Simulation summary

a shorted capacitor of tetragonal (P4mm) KNbO3 (001) between TiN(001) electrodes, 16 cation planes thick, ending in NbO2 below and KO above, rock-salt TiN strained to fit the film, started as one domain, polarized toward the top interface, polarity named as it started, planes counted from the interface that the polarization points away from
functional: r²SCAN+rVV10
remark: not checked against measurements; the electrode is strained by up to 6.0%; the film split into two opposed domains, so its polarization and field are only means
mean net Bader charge on the cations of cation layer 13: 2.81 e
mean net Bader charge on the cations of cation layer 14: 0.83 e
mean net Bader charge on the cations of cation layer 15: 2.76 e
mean net Bader charge on the cations of cation layer 16: 0.80 e